Computed values

rhombohedral TiNbC2 [R-3m] by PBE => net magnetic moment μ 0.00 μB/atom
chalcopyrite CuFeS2 by r2SCANh => calculated electronic band gap 1.32 eV [experiment: band gap = 0.53 eV (chalcopyrite)]
trigonal EuMg2N2 [P-3m1] by r2SCAN => calculated electronic band gap 0.00 eV
cubic Li2MgBi [Fm-3m] by r2SCAN => crystal density 4.93 g cm⁻³, energy relative to competing phases 165 meV/atom, atomisation energy per atom 2.14 eV atom⁻¹, DOS(E_F) 0.32 per eV per atom